DFT results

crystal  symmetry  case  method  result
Pd$_{6}$Au$_{4}$MgAl  Amm2, #38  -  PET-OMat-S (machine-learned potential)  polycrystalline shear modulus in the Voigt-Reuss-Hill approximation 31.96 GPa; VRH Young's modulus 88.95 GPa; max. Γ phonon freq. (computed cell) 275.8 1/cm; alloy formation enthalpy from the Cmmm parent compounds Pd$_{3}$Au$_{2}$Al and Pd$_{3}$Au$_{2}$Mg -4.881 meV/atom; Hill-averaged Poisson ratio 0.392; speed of sound (longitudinal, polycrystalline) 3.764 km/s
Pt$_{2}$Ni$_{5}$Ga$_{2}$ (001) surface  C2/m, #12  11.0 Å thick film  OFR2  E$_{vac}$ − E$_{F}$ 5.00 eV